Computed values

Within HISS, W on Hf's site next to interstitial H in HfZrO4 (space group Pc) (net spin 1 μB at charge -2 and 0 μB at charge -3, in a metastable form at charge -3) (remark: the host also self-traps holes; such values missed their lab check) is found to have a vertical photoluminescence energy for hole capture at charge -3 of 5.21 eV.
Within r2SCAN ΔSCF on r2SCAN+rVV10 geometries, a Ga atom (bonded to 3 C, and to O of the surface) of intact adsorbed GaMe3 on α-quartz SiO2(10-10) with 7.6 vicinal silanols per nm² (coverage 0.76 per nm²) (remark: its lab check passed, but had no case like this; its calibration, in a metal, may not carry over) is found to have a BE(Ga 2p3/2) relative to E_vac of the surface prior to adsorption (single-line experimental calibration) of 1122.03 eV.
Within RPBE on rescaled rev-vdW-DF2 geometries, interstitially dissolved H in the subsurface region of RuAl(110) terminated by Al and Ru (8 H adatoms per cell (10.5 nm⁻²), the most weakly bound one moved to its preferred subsurface site no deeper than 2.15 Å while the rest remain adsorbed) (remark: the same calculation in rev-vdW-DF2 missed its lab check on pure metals) is found to have a relative energy (on-surface hydrogen taken as zero) of 0.95 eV.
Within B3LYP-D4/C-PCM, the second intermediate in the aqueous cleavage of the Zr-O bond of ZrF3-OSi(OH)3 (a cluster model of a silicate of Zr) by HF with H3O⁺ (3 further explicit waters, etchant at 1 mol/L, its parts already together, a path on which the metal first binds the new group; at this point: with the bond whole and a new group other than water on the metal) is found to have a Zr-O bond distance (bond to the leaving group) of 2.002 angstrom.
Within HSE06 on r2SCAN geometries, an O atom (bonded to 1 In and 2 Ga; 3.00 Å from the defect) at an O vacancy (charge 0; the missing O was bonded to 1 In and 2 Ga; nearest metals Ga at 1.5 Å, Ga at 1.6 Å, In at 2.3 Å, Zn at 2.9 Å and Zn at 2.9 Å) in amorphous In-Ga-Zn oxide (In:Ga:Zn = 1:2:1) (remark: such values missed their lab check; a learned potential made the glass) is found to have an oxygen-17 quadrupolar coupling C_Q of 5.69 MHz.
The reaction In-O + NH3 → In-NH2 + H-O of one molecule with one In-O bond in a-In2O3 (for the bond with the lowest-energy transition state found) was studied in PBE0-D3(BJ) on r2SCAN+rVV10 geometries (remark: barely checked against measurements; a learned potential made the glass; probably about 0.2 eV too low, to judge by coupled cluster on molecules; the search is unsure in glasses with a metal), where its activation energy relative to the molecule's lowest-energy state next to the bond equals 0.28 eV.
Within LAK on r2SCAN geometries, an O atom (bonded to 3 Ga; 2.73 Å from the defect) at an O vacancy with one H 4.1 Å away (charge +1; as H on metal; the missing O was bonded to 3 Ga; the metals nearest to the vacant site are Ga at 2.2 Å, Ga at 2.6 Å, Ga at 2.9 Å, Ga at 3.1 Å and Ga at 3.1 Å) in a-In-Ga-O (cation ratio In:Ga = 1:5) (remark: such values missed their lab check; a learned potential made the glass) is found to have an oxygen-17 quadrupolar coupling C_Q of 6.55 MHz.
the post-reaction complex of the ligand exchange WOF4 + Al(CH3)2Cl → WOClF3 + Al(CH3)2F in the gas phase (S = 0) was studied in ωB97X-V, where its d(W–F) for the bond broken by the reaction equals 2.19 angstrom, its W-F MBO (bond broken on reaction) equals 0.33, its d(Al–Cl) for the bond broken by the reaction equals 4.81 angstrom, its Al-Cl MBO (bond broken on reaction) equals 0.00, its W–Cl distance (bond formed in the reaction) equals 2.24 angstrom and its W–Cl Mayer BO (bond made in the reaction) equals 1.19.